Simulation summary

We ran HSE06 on r2SCAN geometries on a Ga atom (neighbours O at 1.81, 1.82 and 1.87 Å; nearest metal In at 2.81 Å; 1.85 Å from the defect) with the most spin in its sphere at an O vacancy (charge +1; the missing O was bonded to 2 In and 1 Ga; nearest metals Ga at 1.8 Å, In at 2.1 Å, Zn at 3.3 Å, In at 3.5 Å and In at 3.7 Å) in amorphous InGaZnO4 of low density (4.75 g/cm³) (remark: a learned potential made the glass; this form is never the stable one in HSE06) and found that its s-orbital spin population in the atom's PAW sphere is 0.054 electrons, its p contribution to the atom's net spin in its projector augmented-wave (PAW) sphere is 0.078 electrons and its local d spin magnetization in the PAW sphere is 0.015 electrons.